O vacancy near the interface of amorphous SiO₂ on one-layer MoS₂, a-SiO₂ side, 1.8 Å from interface 1, site with 2 Si nearest neighbors
functional: r2SCAN+rVV10
remark: one site in one model; includes a wider rearrangement of the stack; not converged with the cell's size; the same calculation in HSE06 missed its lab check
ε(+2/0) − E_VBM (monolayer MoS₂): 0.24 eV

gas-phase reaction SnF2Cl2 → SnF2Cl + Cl
functional: a collision-limit estimate on PBE0-D3(BJ)
remark: not checked against measurements
log10(k∞,max/s⁻¹) at 200 °C: -20.6
log10(k∞,max/s⁻¹) at 300 °C: -14.0
log10(k∞,max/s⁻¹) at 400 °C: -9.4

4H-SiC, C vacancy defect neighboring a Ti-on-Si substitution (v(C)–Ti(Si)), 4H polytype, charge -1, spin 1/2, on the hexagonal site of C and the quasi-cubic site of Si, about Cs symmetry, nucleus: C with 4 Si at 1.88 to 1.90 Å, 6.33 Å from the atom with the most spin, mean of 2 alike
functional: HSE06
¹³C hyperfine A-tensor eigenvalue closest to zero: 5.59 MHz
intermediate-magnitude principal value of the ¹³C hyperfine tensor: 5.65 MHz
¹³C hyperfine tensor eigenvalue with the largest absolute value: 8.18 MHz
core contribution to A_iso(¹³C): -0.71 MHz

Cu (space group Fm3̄m), interstitial Ar diffusion, in its equilibrium configuration Ar kicks out a host Cu atom and occupies its site
functional: PBEsol on rescaled r2SCAN geometries
remark: not checked against measurements; the small cell strains the interstitial, raising its energy; the small cell strains the saddle, raising its energy; reaching this path from the most stable site may cost more
classical energy barrier to three-dimensional migration (no ZPE): 0.29 eV
3D diffusion barrier with r2SCAN zero-point correction: 0.30 eV